DFT results

Q: What does ωB97M-V//ωB97X-D3(BJ) give for gaseous HCNH (name: iminomethyl radical)?
A: The IE_ad is 7.03 eV and the AEA is 0.42 eV.

Q: What does ωB97M-V//ωB97X-D3(BJ) give for gaseous PMePh (name: methyl(phenyl)phosphorus) (remark: not checked against measurements)?
A: The IE_ad is 7.12 eV.

Q: What does CCSD(T)//ωB97X-D3(BJ) give for gaseous VO2(OH) (name: hydroxodioxovanadium) (remark: not checked against measurements)?
A: The IE_ad is 10.77 eV, the vertical first electron affinity is 1.92 eV and the AEA is 2.34 eV.

Q: What does r²SCAN-D4//ωB97X-D3(BJ) give for gaseous nPrNH2 (name: propylamine)?
A: The IE_ad is 8.34 eV.

Task: estimate the ωB97M-V//ωB97X-D3(BJ) result for gaseous GaBr2I (name: dibromoiodogallium) (remark: not checked against measurements).
Answer: IE_ad 9.80 eV and AEA 2.09 eV

Task: estimate the CCSD(T)//ωB97X-D3(BJ) result for gaseous TiClI (name: chloroiodotitanium) (remark: not checked against measurements).
Answer: IE_ad 7.93 eV

Q: What does PBE0-D3(BJ)//ωB97X-D3(BJ) give for gaseous BiMe2 (name: dimethylbismuth)?
A: The IE_ad is 7.16 eV.

Task: estimate the ωB97M-V//ωB97X-D3(BJ) result for gaseous Al(NMe2) (name: (dimethylamido)aluminium) (remark: not checked against measurements).
Answer: IE_ad 7.71 eV

Q: What does ωB97M-V//ωB97X-D3(BJ) give for gaseous AlH2(CF3) (name: dihydrido(trifluoromethyl)aluminium) (remark: not checked against measurements)?
A: The adiabatic IE with rearrangement upon ionization is 9.72 eV, the vertical first electron affinity is 0.51 eV, the AEA is 0.92 eV and the vertical photodetachment energy of the anion is 1.71 eV.

Q: What does CCSD(T)//ωB97X-D3(BJ) give for gaseous AsH (name: arsenic monohydride)?
A: The IE_ad is 9.55 eV.

Task: estimate the ωB97M-V//ωB97X-D3(BJ) result for gaseous Mo(CO)4(NMe3) (name: tetracarbonyl(trimethylamine)molybdenum) (remark: not checked against measurements; far from the other functionals).
Answer: adiabatic IE with rearrangement upon ionization 6.83 eV

Task: estimate the B2GP-PLYP-D3(BJ)//ωB97X-D3(BJ) result for gaseous AlMe(nPr) (name: methyl(propyl)aluminium).
Answer: IE_ad 5.89 eV